| Compound | Space group | Method | Remark | Formation energy from the elements [eV per atom] |
|---|---|---|---|---|
| ordered Cs<sub>0.5</sub>Rb<sub>0.5</sub>Cl | P-3m1 | r2SCAN | doubtful: it includes the strain energy of another functional's geometry | -2.19 |
| SrSnS3 | Pnma | MACE-MPA-0 (machine-learned potential) | - | -1.09 |